First-principles data

| Formula | Symmetry | Theory | Largest sphere-integrated spin magnetisation [μ_B] |
|---|---|---|---|
| Ga2Y2Sr | P4/mbm, no. 127 | r2SCAN meta-GGA | 0.15 |